Calculated properties

Y2ScZr3N6 [C2/m], (010) surface, 4.9 Å film / PET-OMat-S (machine-learned potential) / surface energy σ 2.28 J/m²
Bi4Si3O12 [I-43d], Co substituting for Si, 1 in 6 / r2SCAN / total spin magnetic moment of the cell 5 μB / maximum atom-resolved spin moment 3.059 μB
α-UO3 [P-3m1], (10-10) surface, 16.3 Å film / HSE06 / average nearest-neighbor distance 2.107 angstrom / distance between the top and bottom atomic planes of the slab 15.14 angstrom / shortest nearest-neighbor distance 2.018 angstrom
Fr4P2Zn [R-3m, No. 166], point defect Si_{P}, 1 out of 8 / DD-r2SCANH / total spin magnetic moment of the cell 1 μB / maximum atom-resolved spin moment 0.194 μB